Computed values

* Pb3SSeTe (#156): DFT (PBEsol) (remark: doubtful) hole mass (harmonic mean over directions) 0.104 m_e
* ordered W0.5Mo0.5Te2, free-standing 2D crystal, both in-plane lattice constants changed by +1.6%: r2SCAN meta-GGA hole mass (harmonic mean over directions) 0.463 m_e, energy relative to the unstrained cell 5.948 meV/atom, mean in-plane stress, positive in tension 1.655 N/m
* Si8CGe7 (#5), biaxially strained by -0.75% in the (001) plane: AM05 (remark: doubtful: the gap is so narrow that the bands may be inverted) hole mass (harmonic mean over directions) 0.213 m_e
* Mg5Sn2O7 (#12), in the unit cell of Mg5Zn2O7: DFT (PBEsol) hole mass (harmonic mean over directions) 0.659 m_e
* SnSi5C6 (#156), biaxially strained by +2.25% in the (0001) plane: GFN1-xTB (tight binding) hole mass (harmonic mean over directions) 1.829 m_e, energy relative to the unstrained cell 17.23 meV/atom, mean in-plane stress, positive in tension 10.19 GPa
* ZnSiO3 (Ibam): r2SCAN meta-GGA hole mass (harmonic mean over directions) 1.577 m_e
* calcite LuBO3 (R-3c), -1% biaxial strain in the (0001) plane: r²SCAN+D3(BJ) hole mass (harmonic mean over directions) 1.318 m_e
* Ta2O5 (#25), biaxially strained by -2% in the (001) plane: DFT (PBE) hole mass (harmonic mean over directions) 1.965 m_e, energy relative to the unstrained cell 11.90 meV/atom, mean in-plane stress, positive in tension -7.238 GPa
* Ga2AlAs3 (#156): r2SCAN meta-GGA hole mass (harmonic mean over directions) 0.193 m_e
* HfSnGe2O8 (#82): r2SCAN meta-GGA (remark: doubtful) hole mass (harmonic mean over directions) 4.881 m_e
* ZrSn3O8 (P2): mBJ (remark: doubtful) hole mass (harmonic mean over directions) 3.107 m_e
* K2NiF4-type Ca2SiO4, biaxially strained by +1% in the (110) plane: vdW-DF-cx (remark: doubtful) hole mass (harmonic mean over directions) 1.108 m_e
* rutile-type SiO2, shear strain of +2.25% between the [001] and [110] directions: DFT-LDA hole mass (harmonic mean over directions) 1.225 m_e, energy relative to the unstrained cell 3.038 meV/atom, shear stress 5.574 GPa
* GaAl5As6 (Pmm2), -1% uniaxial strain along [010]: DFT (PBEsol) hole mass (harmonic mean over directions) 0.207 m_e, energy relative to the unstrained cell 0.796 meV/atom, uniaxial stress, positive in tension -1.089 GPa
* demicheleite-(Br) (BiSBr): DFT-LDA (remark: doubtful) hole mass (harmonic mean over directions) 0.894 m_e
* TiSi3O8 (#12), in the unit cell of GeSi3O8: DFT-LDA hole mass (harmonic mean over directions) 1.406 m_e